Computed values

[r2SCAN] CsI4KPd (Pmmm, no. 47): mean electron effective mass = 0.75 m_e
[PBEsol] CaGeS4Tl2 (I-42m, no. 121): mean electron effective mass = 0.54 m_e
[PBEsol] MgSi4Sr7 (P-43m, no. 215) (remark: doubtful: the gap is so narrow that the bands may be inverted): mean electron effective mass = 0.82 m_e
[PBEsol] Cs2IN3 (P4/mbm, no. 127): mean electron effective mass = 0.62 m_e